* tetragonal Ni2BaAs2 (I4/mmm), -1.5% uniaxial strain along [001]: MACE-MPA-0 (machine-learned potential) total energy per atom referenced to zero strain 0.601 meV/atom, axial stress under uniaxial loading (tensile positive) -0.649 GPa
* ordered Sn0.375Si0.125Ge0.5 (P3m1), +3% uniaxial strain along [0001]: GFN1-xTB (tight binding) total energy per atom referenced to zero strain 6.344 meV/atom, axial stress under uniaxial loading (tensile positive) 2.194 GPa
* Ta-Ru-Rh-Co compound Ta3Ru2Rh2Co5 (Pmm2), -3% biaxial strain in the (001) plane: PBE (remark: doubtful) total energy per atom referenced to zero strain 28.72 meV/atom
* cubic barium titanate, +1.8% shear strain between [001] and [110]: r2SCAN total energy per atom referenced to zero strain 1.689 meV/atom, σ_shear 2.376 GPa
* SnGeO4 (P21/c), +1.6% biaxial strain in the (001) plane, other dimensions held: PBEsol total energy per atom referenced to zero strain 8.227 meV/atom, average of the two in-plane principal stresses (tension taken as positive) 8.031 GPa
* wurtzite indium phosphide (P6_3mc), +6.75% shear strain between [11-20] and [1-100]: Vashishta (force field) total energy per atom referenced to zero strain 10.49 meV/atom, σ_shear 1.775 GPa
* ordered PbS0.5Se0.5 (Pmm2), +0.5% uniaxial strain along [010]: WC (remark: doubtful) total energy per atom referenced to zero strain 0.304 meV/atom, axial stress under uniaxial loading (tensile positive) 0.694 GPa
* ordered W0.5Mo0.5Se2 (P-6m2), +0.75% biaxial strain in the (0001) plane: PET-OMAD-S+D3(BJ) (machine-learned potential) total energy per atom referenced to zero strain 1.613 meV/atom, average of the two in-plane principal stresses (tension taken as positive) 1.813 GPa
* CdCl2, sheet, +0.8% biaxial strain in its plane: LAK total energy per atom referenced to zero strain 0.371 meV/atom, mean in-plane 2D stress (positive = tensile) 0.301 N/m
* antiperovskite SnCa3O, +1.5% uniaxial strain along [001]: LDA total energy per atom referenced to zero strain 1.651 meV/atom, axial stress under uniaxial loading (tensile positive) 1.633 GPa
* Mn-Ni-Sn compound Mn3Ni3Sn2 (Pm), -1.2% uniaxial strain along [100]: MACE-MPA-0 (machine-learned potential) total energy per atom referenced to zero strain 0.895 meV/atom, axial stress under uniaxial loading (tensile positive) -1.730 GPa
* indium gallium aluminum nitride (InGaAlN3) (Cm), +1.2% uniaxial strain along [100]: PBE total energy per atom referenced to zero strain 1.266 meV/atom, axial stress under uniaxial loading (tensile positive) 2.754 GPa
* β-MoSi2 (P6222), +3.6% biaxial strain in the (0001) plane: PBE total energy per atom referenced to zero strain 39.05 meV/atom, average of the two in-plane principal stresses (tension taken as positive) 11.94 GPa
* CSi9 (I-4), +1.5% shear strain between [100] and [001]: PBEsol total energy per atom referenced to zero strain 1.098 meV/atom, σ_shear 1.334 GPa
* sodium iron oxide (NaFe2O3) (P-3m1), +1.5% uniaxial strain along [1-100]: MACE-MPA-0 (machine-learned potential) (remark: not the ground state) total energy per atom referenced to zero strain 1.060 meV/atom, axial stress under uniaxial loading (tensile positive) 2.058 GPa
* cubic zinc telluride, -1.5% biaxial strain in the (001) plane: PET-MAD-S 1.6 (machine-learned potential) total energy per atom referenced to zero strain 2.660 meV/atom, average of the two in-plane principal stresses (tension taken as positive) -0.993 GPa